Computed values

W2N3I3 (Pm) (using the U2N3I3 cell parameters) was studied in HSEsol, where its calculated E_g equals 0.6 eV.
Fe4AuGeC2 (P-6m2) was studied in DFT (LDA), where its formation energy from the elements equals 0.0 eV per atom.